AlCu₃S₄ in I4̄2m, No. 121, Cl on the S site, site fraction 1/16 / DFT (r2SCAN) / density of states within about 0.4 eV of the Fermi energy: 0.593 states/eV per atom